ωB97M-V//ωB97X-D3(BJ) run on gaseous Fe(acac)3⁺, triplet, cation of: tris(acetylacetonato)iron (remark: the quintet is spin-contaminated, so the true gap may differ much; a ground state's spin is unsure) finished: electronic energy of the quintet relative to the triplet = -0.16 eV
r2SCAN run on ScAl (Pm-3m), substitutional La on the Al site (La_Al), element-rich limits at μi = μi(pure element) or where a vacancy formation energy reaches zero, other compounds neglected (remark: not checked against measurements; may not be converged with the cell's size) finished: solution energy of La under Sc-rich conditions, relative to bulk La = 1.82 eV, solution energy of La under Al-rich conditions, relative to bulk La = 2.80 eV
HISS run on 3C-silicon carbide, substitutional O on the C site (O_C), spin magnetic moments of 0 and 1 μB in charge states +2 and +1, respectively (remark: such values missed their lab check) finished: FWHM at 0 K of the luminescence from hole capture by a centre of charge +1 = 0.27 eV
DD-PBE0 on HSE06 geometries run on alpha-Al2O3 (R-3c), Ga on Al's site next to Mg on Al's site, charge +1, spin 1, about C1 symmetry, nucleus: O with 4 Al at 1.88 to 2.05 Å, 7.2 Å from the atom with the most spin (remark: the sign means little, as η is near 1) finished: ¹⁷O quadrupolar coupling constant CQ = -1.06 MHz
transition-state theory on HSE06-D3(BJ)//r2SCAN+rVV10 run on clean InP(110), reaction CBr4(g) → CBr3* + Br* (dissociative adsorption; CBr3 goes to the P atom and Br to the In atom) at two top atoms that face each other across a trough (bare In and bare P), 1.47 nm² cell (remark: r2SCAN+rVV10 missed its lab check on barriers; this method's largest rise lies between other states) finished: log10 r (r in s⁻¹ per free site), from the gas phase at 1 Torr and 400 °C = 3.8, log10 r (r in s⁻¹ per free site), from the gas phase at 1 Torr and 550 °C = 3.6, log10 r (r in s⁻¹ per free site), from the gas phase at 1 Torr and 700 °C = 3.5, log10 of the rate coefficient in s⁻¹ for crossing the barrier out of the adsorbed state at 400 °C = 9.3, log10 of the rate coefficient in s⁻¹ for crossing the barrier out of the adsorbed state at 550 °C = 10.1, log10 of the rate coefficient in s⁻¹ for crossing the barrier out of the adsorbed state at 700 °C = 10.7
PBEsol run on tetragonal (P42/nmc) HfO2 with Gd on 12.5% of the cation sites and compensating vacancies on 3.12% of the O sites, clamped to the polar phase's (001) plane at 0% biaxial strain, in its own lowest orientation, one quasi-random Hf28Gd4O62 cell (remark: the same calculation in r2SCAN+rVV10 missed its lab check; the tetragonal cell is distorted, and is tetragonal only on average) finished: energy difference from the polar Pca2_1 film, E − E_film(Pca2_1) = 1.5 meV per formula unit
r2SCAN run on amorphous indium gallium oxide with an atomic In:Ga ratio of 1:5, Ga atom (bonded to 5 O; 3.80 Å from the defect) at an O vacancy holding one H (charge +1; as H on metal; the missing O was bonded to 3 Ga; nearest metals Ga at 1.8 Å, Ga at 1.9 Å, Ga at 2.2 Å, Ga at 3.6 Å and Ga at 3.8 Å) (remark: not checked against measurements; a learned potential made the glass; without the cell's charged background, about 0.2 eV higher per unit of positive charge; with the core hole its sign may differ) finished: ΔEB(Ga 1s, initial state) with respect to the pristine-film Ga average = -0.49 eV, initial-state ΔBE(Ga 1s) vs. the same atom without the defect = -0.07 eV
PBEsol on HSE06 geometries run on alpha-gallium nitride, As–Mn defect pair (As_N–Mn_Ga), charge +2, spin 1, about C3v symmetry, nucleus: As with 1 Mn at 2.23 Å and 3 Ga at 2.32 Å, part of the defect, 2.23 Å from the atom with the most spin finished: ⁷⁵As NQCC = 105 MHz, Voronoi atomic spin population ρ = -0.022 electrons
RPBE on r2SCAN+rVV10 geometries run on zero-bias MIM junction of FE ZrO2(001) (Pca2_1) with Mo(110) on both sides, film thickness 10 cation planes, BCC Mo electrodes strained to the film, sharp interfaces, single domain, cubic fluorite reference for P (remark: not checked against measurements) finished: out-of-plane electric field E_film (negative if opposed to the polarization P) = -0.1 MV/cm
r2SCAN+rVV10 run on a 4-layer stack of GaSe in AbbA BccB AbbA BaaB stacking, sites lettered from the bottom, anions in capitals (remark: not checked against measurements) finished: VBM relative to the vacuum level above (at 0.07 of the way from Γ to K) = -5.489 eV, layer 1 character of the valence-band maximum (bottom layer = 1) = 15 %, layer 2 character of the valence-band maximum (bottom layer = 1) = 37 %, layer 3 character of the valence-band maximum (bottom layer = 1) = 35 %, layer 4 character of the valence-band maximum (bottom layer = 1) = 13 %, zone-center conduction-band minimum (CBM) measured from the upper-surface vacuum level = -3.776 eV
LAK run on substitutional Ti at the Al site in an amorphous Al2O3 stack between Mo(110) electrodes with 6.2 extra O/nm², in amorphous Al2O3, 9.4 Å from the outermost electrode layer at interface 2, site with 4 O nearest neighbours, areal density 8.9×10¹³ cm⁻² (remark: one site in one model; a level is partly filled, so the charge isn't a whole one) finished: number of electrons the electrode gains from the defect, from Bader analysis = 0.16, Bader charge on Ti = 2.09 e
RPBE//r2SCAN+rVV10 run on RuAl(110) with 6.0 Cl per nm² on its terrace, etch step *RuCl + *Cl → RuCl2(g) (the Ru is an adatom, and takes Cl from the terrace), lateral cell area of 1.00 nm² (remark: not checked against measurements; its electronic state is in doubt; r2SCAN+rVV10's magnetism here may be an artefact; the open-shell product is less sure) finished: overall energy barrier, desorption included (largest energy rise from any state to any later state) = 2.79 eV
HSE06 on r2SCAN geometries run on amorphous In-Ga-Zn oxide (In:Ga:Zn = 2:1:1), In atom (neighbours O at 2.09, 2.11, 2.16 and 2.28 Å; nearest metal Ga at 2.81 Å; 3.17 Å from the defect) with the most spin in its sphere at an O vacancy (charge +1; the missing O was bonded to 2 In, 1 Ga and 1 Zn; nearest metals Ga at 2.2 Å, Zn at 2.2 Å, In at 2.4 Å, In at 2.7 Å and In at 3.2 Å) (remark: a learned potential made the glass; this form is never the stable one in HSE06) finished: integrated s spin density within the atom's PAW sphere = 0.143 electrons, np↑ − np↓ within the atomic PAW sphere = 0.070 electrons, net spin of d character in the atom's projector augmented-wave sphere = 0.005 electrons
r2SCAN run on zincite (zinc oxide), Mg–Si defect pair (Mg_Zn–Si_Zn), charge +2, Cs symmetry, local vibrational mode: the 6th highest of 9 found about its light atoms, mainly a stretch of O-Mg, in a phonon gap (remark: its lab check passed, but had no case like this; further local modes may be missing) finished: change in harmonic wavenumber when the defect's silicon-28 atom is replaced by silicon-30 = -0.3 cm^-1, harmonic wavenumber shift Δν̃ of the ²⁶Mg-labelled defect relative to the ²⁴Mg defect = -4.1 cm^-1
RPBE on r2SCAN geometries run on aluminum (Fm-3m), Cd diffusion via vacancies, substitutional on the Al site, paired with V_Al (remark: not checked against measurements) finished: migration energy for three-dimensional diffusion = 0.62 eV, energy of the highest solute–vacancy exchange transition state above the lowest-energy solute–vacancy pair = 0.28 eV, solute–vacancy binding energy (positive = attractive) = 0.14 eV
LAK ΔSCF on r2SCAN geometries run on amorphous mixed oxide of indium, gallium and zinc in the atomic proportions 2:3:1, hydroxyl's O at interstitial H (charge +1) (remark: a learned potential made the glass; without the cell's charged background, about 0.2 eV higher per unit of positive charge; some sites aren't minima in HSE06; some sites include a lasting rearrangement of the glass) finished: average O 1s binding energy of the 9 sites bonded to 1 In and 1 Ga minus the average for O in the defect-free film = 1.49 eV, average O 1s binding energy of the 3 sites bonded to 1 In and 2 Ga minus the average for O in the defect-free film = 1.66 eV, avg. ΔBE(O 1s) (4 sites bonded to 1 In + 1 Ga + 1 Zn, vs. mean O BE of the defect-free film) = 1.40 eV